Computed values

SCAN+rVV10 predicts that NbSn2PtTe4Se4 [P2/m] (remark: doubtful: the cell and its end members may not have kept one structure) has an energy of mixing from NbSn2PtTe8 and NbSn2PtSe8 in the P2/m structure of 6.143 meV/atom.